At the LDA level, tetragonal Ru<sub>2</sub>IrSi<sub>3</sub> (space group P4/mmm) (remark: doubtful: it includes the strain energy of another functional's geometry) shows an E<sub>f</sub> of -0.57 eV atom⁻¹.

According to r2SCAN+rVV10, a (10-10)-oriented surface of hexagonal ScZr<sub>2</sub>Zn<sub>6</sub> (space group P6/mmm) (6.4 Å film) has a calculated band gap of 0.00 eV.

At the r²SCAN level, the (100) surface of LaY2Sc2 (space group P4/mbm) (9.1 Å film) shows a near-Fermi-level density of states (DOS, window half-width ≈ 0.2 eV) of 1.713 states/eV per atom.

According to r2SCAN+D3(BJ)-ATM, a (10-10)-oriented surface of rhombohedral CaLa<sub>2</sub>ZrO<sub>6</sub> (space group R-3) (3.4 Å film) (remark: doubtful: it includes the strain energy of another functional's geometry) has a surface energy of 1.06 J m⁻².

At the GGA-PBEsol level, F substituting for O (F<sub>O</sub>) (4-fold site) in orthorhombic CaCuPtO<sub>4</sub> (space group Imma) (1 in 16) shows a M<sub>tot</sub> per cell of 3.001 μ_B and a largest atomic spin magnetic moment of 0.464 μ_B.

At the HSE level, a (11-20)-oriented surface of trigonal Nb<sub>2</sub>WMoC<sub>4</sub> (space group P3m1) (4.4 Å film) shows a work function φ of 4.05 eV.

According to SOGGA, orthorhombic Pd<sub>3</sub>InSn<sub>2</sub> (space group Cmcm) has a near-Fermi-level density of states (DOS, window half-width ≈ 0.4 eV) of 0.455 states/eV per atom.

According to r²SCAN, Al substituting for Ga (Al<sub>Ga</sub>) in trigonal YCoGa (space group P31m) (1 in 9) (remark: doubtful: the cells may differ in a second way, such as a distortion that only some of them made, so their differences needn't come from the stated change) has a near-Fermi-level density of states (DOS, window half-width ≈ 0.4 eV) of 0.758 states/eV per atom.

At the r²SCAN level, a sheet of HfSe<sub>3</sub> (hafnium triselenide) shows an EA of 4.78 eV.

At the r²SCAN level, a (110)-oriented surface of tetragonal ZrNbMn<sub>2</sub> (space group P4/mmm) (4.3 Å film) (remark: doubtful: it includes the strain energy of another functional's geometry) shows a surface energy of 1.67 J m⁻².

According to GGA-PBEsol, monoclinic TiTa<sub>2</sub>Te<sub>4</sub> (space group C2/m) has an E<sub>f</sub> of -0.45 eV atom⁻¹.

At the RS-DDH level, Cr substituting for Al in beta-Al2TiO5 (space group Cmcm) (25% Cr) shows a calculated largest eigenvalue gap in the neighborhood of the Fermi level of 3.950 eV, a calculated energy gap between occupied and unoccupied states of 3.950 eV, a M<sub>tot</sub> per cell of 3 μ_B and a largest atomic spin magnetic moment of 2.519 μ_B.

At the r²SCAN level, Zn substituting for In (Zn<sub>In</sub>) (next to 3 Pd, 2 Pt and 6 Ti) in hexagonal Ti<sub>2</sub>PtPdIn<sub>2</sub> (space group P-6m2) (1 in 12) shows an a of 4.622 Å, a c of 5.538 Å, an average distance from the dopant site to its 11 nearest neighbors of 2.792 Å and a volume change per atom of -1.104 %.

At the r²SCAN level, the (100) surface of FeCoSn4 (space group I422) (12.6 Å film) (remark: doubtful) shows a surface energy of 0.74 J m⁻².

According to SG4, the (100) surface of SrZn2AlSi (space group I4mm) (6.4 Å film) (remark: doubtful) has a near-Fermi-level density of states (DOS, window half-width ≈ 0.2 eV) of 0.458 states/eV per atom.

At the HSE12s level, a (11-20)-oriented surface of rhombohedral Pd<sub>2</sub>NiGe<sub>4</sub> (space group R-3m) (3.9 Å film) shows a calculated band gap of 0.00 eV.